* organosilicate glass (SiCOH) with two methyl groups to three Si (modelled as Si27C18O45H54), reaction Si-CH3 + NH3 → Si-NH2 + CH4 of one molecule with one Si-CH3 bond, at one 1.84 Å bond picked as typical, with the attacked Si bonded to 3 O and 1 C, and the leaving C to 3 H and 1 Si at angles of 109°, 110° and 113° to the bond: PBE0-D3(BJ) on r2SCAN+rVV10 geometries (remark: not checked against measurements; the glass is a bond-switching model) insertion energy of the intact molecule from the gas phase to a site beside the bond in the empty glass -0.26 eV